{"formula": "cubic Ag5Li8", "sg": "I-43m, no. 217", "case": "(310) facet", "xc": "r2SCAN", "E_vac − E_F [eV]": 3.10}
{"formula": "orthorhombic Ir3La2Ge5", "sg": "Ibam, no. 72", "case": "(101) facet", "xc": "r2SCAN", "E_vac − E_F [eV]": 3.98}
{"formula": "hexagonal CoZr6Sb2", "sg": "P-62m, no. 189", "case": "(10-10) facet, no spin", "xc": "r2SCAN", "E_vac − E_F [eV]": 3.90}
{"formula": "orthorhombic U2Ge3Si3", "sg": "Pmmm, no. 47", "case": "(111) facet", "xc": "r2SCAN", "E_vac − E_F [eV]": 3.88}
{"formula": "tetragonal Ni2LaSi2", "sg": "I4/mmm, no. 139", "case": "(105) facet, no spin", "xc": "r2SCAN", "E_vac − E_F [eV]": 3.46}
{"formula": "SmMg2Pt", "sg": "Cmcm", "case": "(010) surface", "xc": "r2SCAN", "E_vac − E_F [eV]": 2.81}
{"formula": "rhombohedral Ni2Te4Br", "sg": "R-3m, no. 166", "case": "(0001) facet, no spin", "xc": "r²SCAN+rVV10", "E_vac − E_F [eV]": 4.60}
{"formula": "CuAu3", "sg": "Pm-3m", "case": "(221) surface", "xc": "r2SCAN", "E_vac − E_F [eV]": 4.97}
{"formula": "monoclinic V3Zr2Si4", "sg": "P21/c, no. 14", "case": "(10-2) facet", "xc": "r2SCAN", "E_vac − E_F [eV]": 3.53}
{"formula": "FeB-type HfB", "case": "(211) facet", "xc": "LDA", "E_vac − E_F [eV]": 3.84}
{"formula": "tetragonal TaZrN", "sg": "P4/nmm, no. 129", "case": "(110) facet", "xc": "r2SCAN", "E_vac − E_F [eV]": 3.82}
{"formula": "tetragonal ZnZr3", "sg": "I4/mmm, no. 139", "case": "(112) facet", "xc": "r2SCAN", "E_vac − E_F [eV]": 4.05}
{"formula": "orthorhombic Ga4Zn4La3", "sg": "Immm, no. 71", "case": "(101) facet", "xc": "r2SCAN", "E_vac − E_F [eV]": 2.89}
{"formula": "orthorhombic Ga9Rh2Sc3", "sg": "Immm, no. 71", "case": "(012) facet", "xc": "r2SCAN", "E_vac − E_F [eV]": 4.19}
{"formula": "tetragonal MoTa4C4", "sg": "I4/m, no. 87", "case": "(310) facet", "xc": "r2SCAN", "E_vac − E_F [eV]": 3.70}
{"formula": "orthorhombic Zn3Y2", "sg": "Cmcm, no. 63", "case": "(010) facet", "xc": "r2SCAN", "E_vac − E_F [eV]": 2.93}
{"formula": "HoGa", "sg": "Pm-3m", "case": "(111) surface", "xc": "r2SCAN", "E_vac − E_F [eV]": 3.68}
{"formula": "rhombohedral MgSc2N", "sg": "R-3m, no. 166", "case": "(10-14) facet", "xc": "r2SCAN", "E_vac − E_F [eV]": 3.21}
{"formula": "monoclinic IrCu2O5", "sg": "C2/c, no. 15", "case": "(10-1) facet", "xc": "r2SCAN", "E_vac − E_F [eV]": 6.39}
{"formula": "Hf2SiSe2", "sg": "R-3m", "case": "(0001) surface", "xc": "r²SCAN+rVV10", "E_vac − E_F [eV]": 5.44}
{"formula": "C49 TiSi2", "case": "(151) facet", "xc": "r2SCAN", "E_vac − E_F [eV]": 4.37, "measured": "TiSi2 (Fddd): work function = 3.95 eV"}
{"formula": "hexagonal Ni3Co3Fe", "sg": "P63/m, no. 176", "case": "(0001) facet", "xc": "r2SCAN", "E_vac − E_F [eV]": 4.95}
{"formula": "Ti5CuBi3", "sg": "P63/mcm", "case": "(10-10) surface", "xc": "r²SCAN+rVV10", "E_vac − E_F [eV]": 4.25}
{"formula": "hexagonal Zr3SiN2", "sg": "P63/mmc, no. 194", "case": "(10-12) facet", "xc": "r2SCAN", "E_vac − E_F [eV]": 3.56}